At the RPBE on rescaled r2SCAN geometries level, a pair of substitutional magnesium (replacing aluminum) and interstitial oxygen atoms in Al (#225) (supercell of 108 sites, pair distance 1.96 Å, 3 shared host neighbours, O with 3 neighbouring Al) (remark: not checked against measurements; takes r2SCAN's k-mesh correction, which is too large for this functional) shows a binding energy (positive for attraction) of 0.214 eV.
According to HSE06+rVV10 on r2SCAN+rVV10 geometries, Ir single atom + 2 V_Se2 (adjacent columns) in free-standing 1H-MoSe2 monolayer (remark: the same calculation in r2SCAN+rVV10 missed its lab check) has an E_b at the lowest-energy site, relative to the free atom (positive = bound) of 6.46 eV, a transition-state energy for penetration relative to the free atom of -5.82 eV, a relative energy of the deepest site (zero: adatom on pristine sheet) of -3.66 eV and an E_TS for penetration vs. adatom on the pristine sheet of -3.02 eV.
At the HSE06+rVV10 on r2SCAN+rVV10 geometries level, one Nb atom on free-standing monolayer h-BN with a single B vacancy whose 3 rim atoms are replaced by O (remark: the same calculation in r2SCAN+rVV10 missed its lab check) shows an E_b at the lowest-energy site, relative to the free atom (positive = bound) of 1.06 eV, a transition-state energy for penetration relative to the free atom of 0.67 eV, a relative energy of the deepest site (zero: adatom on pristine sheet) of -0.14 eV and an E_TS for penetration vs. adatom on the pristine sheet of 1.59 eV.
At the HSE06+rVV10 on r2SCAN+rVV10 geometries level, single Nb atom on freestanding pristine monolayer WSe2 in the 1H phase (remark: the same calculation in r2SCAN+rVV10 missed its lab check; a lower state that displaces an atom of the sheet isn't counted) shows an E_b at the lowest-energy site, relative to the free atom (positive = bound) of 2.61 eV.
According to rev-vdW-DF2 on r2SCAN+rVV10 geometries, single Ag atom on freestanding pristine monolayer 1T-SnS2 (remark: the same calculation in r2SCAN+rVV10 missed its lab check) has an E_b at the lowest-energy site, relative to the free atom (positive = bound) of 1.58 eV and a transition-state energy for penetration relative to the free atom of 0.94 eV.
At the rev-vdW-DF2 on r2SCAN+rVV10 geometries level, Fe adatom on freestanding h-BN monolayer with one B vacancy and 3 O substituents on its rim (remark: the same calculation in r2SCAN+rVV10 missed its lab check) shows an E_b at the lowest-energy site, relative to the free atom (positive = bound) of 0.54 eV, a transition-state energy for penetration relative to the free atom of 1.08 eV, a relative energy of the deepest site (zero: adatom on pristine sheet) of -0.25 eV and an E_TS for penetration vs. adatom on the pristine sheet of 1.37 eV.
At the HSE06+rVV10 on r2SCAN+rVV10 geometries level, single Pt atom on freestanding pristine graphene (remark: the same calculation in r2SCAN+rVV10 missed its lab check) shows an E_b at the lowest-energy site, relative to the free atom (positive = bound) of 1.60 eV and a transition-state energy for penetration relative to the free atom of 8.32 eV.
According to HSE06+rVV10 on r2SCAN+rVV10 geometries, one Cu atom on free-standing monolayer InSe with one Se vacancy in the upper face (remark: the same calculation in r2SCAN+rVV10 missed its lab check) has an E_b at the lowest-energy site, relative to the free atom (positive = bound) of 2.64 eV, a transition-state energy for penetration relative to the free atom of -1.53 eV, a relative energy of the deepest site (zero: adatom on pristine sheet) of -1.50 eV and an E_TS for penetration vs. adatom on the pristine sheet of -0.39 eV.
At the PBEsol on rescaled r2SCAN geometries level, the Zn-N pair (Zn on Cu's site and interstitial N) in Cu (Fm-3m) (108-site supercell) (remark: not checked against measurements) shows a binding energy E_b in the most energetically favorable arrangement identified (positive values indicate attraction) of 0.009 eV.
At the rev-vdW-DF2 on r2SCAN+rVV10 geometries level, one Pd atom on free-standing monolayer 1H-MoSe2 with O in place of one Se of the upper face (remark: the same calculation in r2SCAN+rVV10 missed its lab check) shows an E_b at the lowest-energy site, relative to the free atom (positive = bound) of 2.19 eV, a transition-state energy for penetration relative to the free atom of 0.98 eV, a relative energy of the deepest site (zero: adatom on pristine sheet) of -0.02 eV and an E_TS for penetration vs. adatom on the pristine sheet of 3.15 eV.
At the HSE06+rVV10 on r2SCAN+rVV10 geometries level, a single Ni adatom on substrate-free graphene with a Stone-Wales defect (remark: the same calculation in r2SCAN+rVV10 missed its lab check) shows an E_b at the lowest-energy site, relative to the free atom (positive = bound) of 1.04 eV, a transition-state energy for penetration relative to the free atom of 2.50 eV, a relative energy of the deepest site (zero: adatom on pristine sheet) of -0.47 eV and an E_TS for penetration vs. adatom on the pristine sheet of 3.07 eV.
At the rev-vdW-DF2 on r2SCAN+rVV10 geometries level, one Mn adatom on free-standing graphene with a H-saturated four-atom hole (one C and its three neighbours removed), one H per each of 6 edge atoms (remark: the same calculation in r2SCAN+rVV10 missed its lab check) shows an E_b at the lowest-energy site, relative to the free atom (positive = bound) of 1.05 eV, a transition-state energy for penetration relative to the free atom of -0.57 eV, a relative energy of the deepest site (zero: adatom on pristine sheet) of -0.85 eV and an E_TS for penetration vs. adatom on the pristine sheet of -0.37 eV.